With r²SCAN, we obtain for ScPtSi [Pnma] an elastic tensor component C11 of 226 GPa, an elastic tensor component C12 of 86.0 GPa, an elastic tensor component C13 of 98.5 GPa, an elastic tensor component C22 of 274 GPa, an elastic tensor component C23 of 164 GPa and an elastic tensor component C33 of 276 GPa.
With r²SCAN, we obtain for orthorhombic In₂La₃ [Immm, #71] an elastic tensor component C11 of 86.6 GPa, an elastic tensor component C12 of 36.5 GPa, an elastic tensor component C13 of 32.6 GPa, an elastic tensor component C22 of 97.3 GPa, an elastic tensor component C23 of 32.8 GPa and an elastic tensor component C33 of 41.2 GPa.
Calculations on monoclinic TbKP₄O₁₂ [P2₁, #4] with r²SCAN yield an elastic tensor component C46 of -3.9 GPa.
With r²SCAN, we obtain for BaGa5 [P6/mmm] an elastic tensor component C11 of 62.3 GPa, an elastic tensor component C12 of 54.3 GPa, an elastic tensor component C13 of 21.7 GPa, an elastic tensor component C33 of 86.8 GPa and an elastic tensor component C44 of 14.8 GPa.
Calculations on Ba2TeSe5 [Cm] with r²SCAN+rVV10 yield an elastic tensor component C44 of 26.2 GPa, an elastic tensor component C55 of 25.5 GPa, an elastic tensor component C66 of 23.0 GPa, an elastic tensor component C15 of -1.7 GPa, an elastic tensor component C25 of -10.6 GPa and an elastic tensor component C35 of -3.1 GPa.
Calculations on hexagonal CuDy₃SiSe₇ [P6₃, #173] with r²SCAN yield an elastic tensor component C11 of 114 GPa, an elastic tensor component C12 of 38.7 GPa, an elastic tensor component C13 of 47.8 GPa, an elastic tensor component C33 of 67.5 GPa and an elastic tensor component C44 of 33.2 GPa.
With r²SCAN, we obtain for tetragonal Zn₃NiHf₄ [P4/mmm, #123] an elastic tensor component C11 of 172 GPa, an elastic tensor component C12 of 106 GPa, an elastic tensor component C13 of 113 GPa, an elastic tensor component C33 of 157 GPa, an elastic tensor component C44 of 70.1 GPa and an elastic tensor component C66 of 71.2 GPa.
With r²SCAN, we obtain for monoclinic Pd₅Ge [C2/m, #12] an elastic tensor component C11 of 273 GPa, an elastic tensor component C12 of 117 GPa, an elastic tensor component C13 of 132 GPa, an elastic tensor component C22 of 242 GPa, an elastic tensor component C23 of 154 GPa and an elastic tensor component C33 of 218 GPa.
Calculations on rhombohedral In₃Sr₄ [R3̄, #148] with r²SCAN yield an elastic tensor component C15 of 4.9 GPa.
With r²SCAN, we obtain for orthorhombic Al₂NiGd [Cmcm, #63] an elastic tensor component C44 of 56.1 GPa, an elastic tensor component C55 of 98.2 GPa and an elastic tensor component C66 of 46.5 GPa.
Calculations on monoclinic zirconium ditelluride (ZrTe₂) [C2/m, #12] with r²SCAN+rVV10 yield an elastic tensor component C11 of 77.9 GPa, an elastic tensor component C12 of 40.4 GPa, an elastic tensor component C13 of 39.7 GPa, an elastic tensor component C22 of 129 GPa, an elastic tensor component C23 of 51.4 GPa and an elastic tensor component C33 of 140 GPa.
With r²SCAN, we obtain for tetragonal Cu₂SrGeP [I4mm, #107] an elastic tensor component C11 of 163 GPa, an elastic tensor component C12 of 41.4 GPa, an elastic tensor component C13 of 54.0 GPa, an elastic tensor component C33 of 150 GPa, an elastic tensor component C44 of 71.1 GPa and an elastic tensor component C66 of 44.3 GPa.
With r²SCAN, we obtain for YScRhIr [F-43m] an elastic tensor component C11 of 194 GPa, an elastic tensor component C12 of 119 GPa and an elastic tensor component C44 of 52.3 GPa.
With r²SCAN, we obtain for InF2 [C2/c] an elastic tensor component C44 of 35.6 GPa, an elastic tensor component C55 of 18.3 GPa, an elastic tensor component C66 of 19.3 GPa, an elastic tensor component C15 of -1.2 GPa, an elastic tensor component C25 of -2.6 GPa and an elastic tensor component C35 of -8.2 GPa.
With r²SCAN+rVV10, we obtain for triclinic IrTb₆Br₁₀ [P1̄, #2] an elastic tensor component C44 of 14.2 GPa, an elastic tensor component C55 of 12.2 GPa, an elastic tensor component C66 of 12.5 GPa, an elastic tensor component C14 of 1.2 GPa, an elastic tensor component C15 of 0.8 GPa and an elastic tensor component C16 of -1.2 GPa.
Calculations on orthorhombic Sn₂NiBa [Cmcm, #63] with r²SCAN yield an elastic tensor component C44 of 41.4 GPa, an elastic tensor component C55 of 32.4 GPa and an elastic tensor component C66 of 35.4 GPa.